Simulation summary

Q: What does r²SCAN+rVV10 give for a free-standing 2D crystal of molybdenum ditelluride in P-6m2 (2 monolayers)?
A: The cleavage energy is 0.28 J m-2.

Task: estimate the r²SCAN+D3(BJ)-ATM+SOC result for the (100) surface plane of BaAg2InSe4 in I-42m (slab thickness = 10.8 Å) (remark: doubtful: it includes the strain energy of another functional's geometry).
Answer: surface energy 0.51 J m-2

Task: estimate the r²SCAN+SOC result for neutral antisite Na on the Ba sublattice (site 1 of 2) in NaBa3Ru2O9 in P-3m1 (supercell of 30 atoms).
Answer: N(E) within ~0.4 eV of EF 0.596 states/eV per atom

Task: estimate the LDA result for In7As3Sb4 in R3m (remark: doubtful: it includes the strain energy of another functional's geometry).
Answer: ΔEf -0.12 eV atom⁻¹

Q: What does EAM (force field) give for Au2Ag7 in P-62m?
A: The C44 is 14.90 GPa, the Poisson's ratio from the Hill-averaged bulk and shear moduli is 0.385, the longitudinal sound speed in the polycrystalline material is 3.393 km s⁻¹, the polycrystalline transverse sound velocity is 1.470 km s⁻¹ and the Debye temperature derived from elastic moduli is 191.3 K.

Q: What does PBEsol give for the (100) surface plane of MgCd2SSe2 in Cmc21 (slab thickness = 18.9 Å)?
A: The electron affinity is 4.44 eV.

Q: What does r2SCAN give for Pt3Ni in Pmmm?
A: The net spin moment is 0.53 μB per atom.

Task: estimate the vdW-DF-C09 result for Hf4InBi in Cmmm.
Answer: calculated bandgap 0.00 eV

Task: estimate the HSE12s result for a P-on-Zn substitution in zinc telluride (1/16 substitution) (remark: doubtful).
Answer: net spin magnetisation per cell 1 μ_B and largest local magnetic moment (spin contribution) 0.267 μ_B

Q: What does HSE06 give for the (11-20) surface plane of GeSi6C in R3m (slab thickness = 3.7 Å)?
A: The electron affinity is 4.31 eV.

Task: estimate the LDA result for TaW2 in I4/mmm.
Answer: N(E) within ~0.4 eV of EF 0.420 states/eV per atom

Task: estimate the HSE06 result for the (001) surface plane of TaRh in P2/m (slab thickness = 11.3 Å) (remark: doubtful: it includes the strain energy of another functional's geometry).
Answer: surface energy 2.34 J m-2